Calculated properties

[MS0] In3PAs2 (space group No. 6), 50% unlike-species pairs, Pm ordering (remark: doubtful: it includes the strain energy of another functional's geometry): energy relative to the Pm ordering with 44% unlike pairs = 0.016 meV/atom